formula; space group; system; experimental value; theory; remark; result
Mg2GaPN4; Pmn21, #31; -0.8% biaxial strain parallel to (001); -; r2SCAN+D3(BJ); without LO-TO splitting; ω_max(Γ) 950 1/cm
CaMgTi2O6; R3, #146; -; -; DFT (r2SCAN); doubtful; harmonic mean of the directional hole effective masses 2.137 m0
NiAl2; I4/mcm, #140; -; -; MACE-MPA-0 (machine-learned potential); -; V/N 14 Å³/atom
cubic boron phosphide; -; ε_[110] = +2%, uniaxial; unstrained BP (zinc blende, F-43m): band gap 2.0 eV; hybrid DFT (HSE06); -; calculated VBM–CBM gap 1.7 eV
GaAl3AsSb3; P3m1, #156; +2.4% strain along the [0001] axis, no transverse cell relaxation; -; PET-OMAD-S (machine-learned potential); -; "E_strain 5.480 meV per atom; axial stress under uniaxial loading (tensile positive) 2.597 GPa"
HfRhAu2; P4/mmm; -; -; HISS; -; bulk modulus K 196 GPa
Hf2OSe; R3m, #160; -; -; DFT (r2SCAN); -; V/N 15 Å³/atom
MgB2SiO6; R-3; -; -; DD-PBE0; -; calculated Eg^dir 9.876 eV
HfZrZn2; Fm-3m, #225; -; -; hybrid DFT (HSE06); -; "density of states within about 0.2 eV of the Fermi energy 0.245 states/eV per atom; mean Fermi speed 3.344 10⁵ m/s"
Ca2AgIn; P4/mmm, #123; -; -; DFT-PBEsol; -; bulk modulus K 40 GPa
TaNb2VN4; Pmm2, #25; -; -; optB88-vdW; -; calculated VBM–CBM gap 0.0 eV
ZnMnF6; R-3, #148; -; -; DFT (r2SCAN); -; lowest optical phonon frequency at Γ (imaginary shown as negative) 132.4 1/cm
MnRuAuAl; F-43m, #216; -; -; hybrid DFT (HSE06); -; "density of states within about 0.2 eV of the Fermi energy 0.228 states/eV per atom; spin polarization P close to the Fermi level 79.74 %; highest spin magnetic moment among all atomic sites 4.229 Bohr magnetons"
Tl2Ga2S3Te; P3m1, #156; external pressure of 0.5 GPa; -; HSE06+D3(BJ); -; V/N 25 Å³/atom
La2AlNiO6; C2/m, #12; -; -; DFT (r2SCAN); -; V/N 11 Å³/atom
AgCu2Ga; P4/mmm, #123; -; -; DFT-PBEsol; -; bulk modulus K 135 GPa
Zr2NbTe2; I4/mmm, #139; -; -; rVV10; -; "density 6.974 g/cm3; mean nearest-neighbor separation 2.988 Å; unit cell dimension a 3.722 Å; c-axis lattice parameter 18.24 Å; avg. NN distance at the Zr site (9 neighbors) 3.061 Å"
Ta2NbAsB2; Amm2, #38; at the lattice parameters of Ta2NbAsP2; -; r2SCAN+D3(BJ); -; density of states within about 0.2 eV of the Fermi energy 0.660 states/eV per atom
In2AlNAs2; I-4m2, #119; -; -; PET-OMat-S (machine-learned potential); -; "G_VRH 34.40 GPa; Hill-averaged Young's modulus 88.59 GPa; stiffness matrix element C11 131.4 GPa; stiffness matrix element C12 30.84 GPa; stiffness matrix element C13 51.18 GPa; stiffness matrix element C33 98.27 GPa"
W3MoSO7; Pm, #6; -; -; r2SCAN+D3(BJ); -; ΔHf -1.9 eV per atom
TiMoSi4C6; Pmm2, #25; -; -; MACE-MPA-0 (machine-learned potential); -; V/N 11 Å³/atom
Ba4Cu; Pm-3m, #221; -; -; vdW-DF-C09; -; density of states within about 0.2 eV of the Fermi energy 0.964 states/eV per atom
Ga5P4Sb; I-4m2; -; -; hybrid DFT (HSE06); -; calculated VBM–CBM gap 1.4 eV
BeZn3O4; I-42m, #121; -; -; DFT (r2SCAN); -; V/N 10 Å³/atom